First-principles data

BaSrZrO₄ in Cmcm, no. 63 was studied in rigid-ion Morse (force field), where its V/N equals 16.5 Å^3/atom. A sheet of SnGeSSe₃ in Pm, no. 6 (2L) was studied in HSE06, where its calculated minimum direct band gap equals 1.034 eV. A neutral Al antisite on the As site (Al_As) (next to 1 Ga and 3 In) in In₂GaAlAs₄ in R3m, no. 160 (32 atoms/cell) was studied in PBEsol, where its average nearest-neighbor outward relaxation at the defect site equals 0.030 Å and its maximum atomic displacement in the host lattice equals 0.090 Å. Within HSE06@PBE, the PbSnS₂ (010) surface in Amm2, no. 38 (thickness t = 6.2 Å) is found to have an ionization energy of 5.14 eV. The (100) surface of SrAl4 in I4/mmm (8.8 Å film) was studied in LDA (remark: doubtful: it includes the strain energy of another functional's geometry), where its surface formation energy equals 0.96 J/m2. Within PET-OMat-S (machine-learned potential), CoNiSi₂ in Pmm2, no. 25 is found to have a formation energy from the elements of -0.45 eV atom⁻¹. the TiVGe₂Si₂ (110) surface in F222, no. 22 (thickness t = 8.2 Å) was studied in LDA, where its DOS near EF (about ±0.2 eV) equals 0.744 states/eV per atom. Within SCAN, the RbNaLi₂O₂ (100) surface in Pmn2₁, no. 31 (thickness t = 3.4 Å) is found to have an electron affinity (EA) of 1.07 eV. A neutral missing Te atom (V_Te) in PtTe in R3̄m, no. 166 (28-atom simulation cell, Te-rich chemical potentials) was studied in PBE, where its defect formation energy equals 1.96 eV. Within PBE+D3, the wurtzite zinc sulphide (101̄0) surface (thickness t = 13.3 Å) is found to have an electron affinity (EA) of 3.88 eV. As measured, ZnS (cubic, F-43m) has an electron affinity of 3.9 eV (298 K). Within LDA, a neutral missing In atom (V_In) in ordered InSb₀.₇₅As₀.₂₅ in P4̄3m, no. 215 (32-atom supercell, referenced to the pure elements) (remark: doubtful: it includes the strain energy of another functional's geometry) is found to have a defect formation energy of 2.78 eV. the MnNiP (010) surface in Pnma, no. 62 (thickness t = 5.2 Å) was studied in PBE (remark: doubtful), where its DOS near EF (about ±0.2 eV) equals 0.682 states/eV per atom. ordered Sn₀.₂₅Ge₀.₇₅ in P3m1, no. 156 was studied in LAK, where its DOS near EF (about ±0.4 eV) equals 0.057 states/eV per atom. the Y₂Sc₃N₅ (010) surface in Immm, no. 71 (thickness t = 4.7 Å) was studied in PBEsol, where its ionization energy equals 3.11 eV. A (11-20) film of AsP (ca. 9 Å thick, outermost arsenic exchanged for germanium) was studied in revPBE, where its DOS near EF (about ±0.2 eV) equals 0.543 states/eV per atom. TaTiAl₈ in P2/m, no. 10 was studied in r2SCAN, where its DOS near EF (about ±0.2 eV) equals 0.469 states/eV per atom. Within PBEsol, Hf2NO in R-3m is found to have a DOS near EF (about ±0.4 eV) of 0.382 states/eV per atom. aluminum was studied in SCAN, where its DOS near EF (about ±0.4 eV) equals 0.393 states/eV per atom. A neutral native Cd interstitial (Cdᵢ) in CdZnSSe in Pmm2, no. 25 (32-atom supercell, referenced to the pure elements) was studied in r2SCAN (remark: doubtful: it includes the strain energy of another functional's geometry), where its defect formation energy equals 2.78 eV. Within r²SCAN+rVV10, the zirconium dioxide (100) surface in Pca2₁, no. 29 (thickness t = 5.3 Å) (remark: doubtful: the cells may differ in a second way, such as a distortion that only some of them made, so their differences needn't come from the stated change) is found to have an ionization energy of 7.66 eV. Within AM05, a Cu atom occupying a Cr lattice site (Cu_Cr) in orthorhombic chromium monoboride (1/12 substitution) is found to have a DOS near EF (about ±0.4 eV) of 0.661 states/eV per atom. A Cd atom occupying a Zn lattice site (Cd_Zn) in NiZnAl₄ in I422, no. 97 (1/4 substitution) was studied in r²SCAN+SOC, where its DOS near EF (about ±0.4 eV) equals 0.360 states/eV per atom. Within PBEsol, the TiSiGe (110) surface in F222, no. 22 (thickness t = 8.4 Å) is found to have a surface formation energy of 2.14 J/m2. Within PBE, the CrSi2-type tantalum digermanide (0001) surface (thickness t = 13.5 Å) is found to have a workfunction of 4.50 eV.